[r2SCAN] B2 TlLi: absorption of a small sphere in water (400 to 700 nm) = 6.9 μm²/μm³, absorption of a small sphere in water (700 to 1350 nm) = 0.75 μm²/μm³